LDA run on Al2 As1 P1 (space group #160) finished: electron effective mass = 0.33 m_0
GGA-PBEsol run on Cd2 Hg1 S4 Zn1 (space group #156), ordering with P3m1 symmetry, 30% of pairs unlike finished: electron effective mass = 0.08 m_0
LDA run on Al1 Cl8 Ta1 (space group #3) (remark: doubtful) finished: electron effective mass = 2.96 m_0
r²SCAN run on scandium tantalate (space group #119), under uniaxial strain of -3% in the [100] direction (remark: doubtful) finished: electron effective mass = 0.52 m_0
GGA-PBEsol run on MgCdGa2Al2O8 (space group Imm2), +2% uniaxial strain along [100], other dimensions held finished: electron effective mass = 0.28 m_0
GGA-PBEsol run on Na5Cl4Br (space group R-3m), -1.2% biaxial strain in the (0001) plane finished: electron effective mass = 0.37 m_0
mBJ run on Ba2 O6 Sn1 Zr1 (space group #225), same cell size and shape as Ba2TiSnO6 finished: electron effective mass = 1.38 m_0
PBE+D3 run on Ge2 N2 O1 (space group #36) finished: electron effective mass = 0.32 m_0
GGA-PBE run on C1 O6 Sn2 (space group #21) finished: electron effective mass = 0.40 m_0
r²SCAN run on Al4 As1 P3 (space group #38) finished: electron effective mass = 0.31 m_0
r²SCAN run on SrCaHf2O6 (space group Cmmm) finished: electron effective mass = 0.53 m_0
LDA run on Al1 N2 Sc1 (space group #123), +1.6% biaxial strain in (110), no Poisson relaxation finished: electron effective mass = 0.19 m_0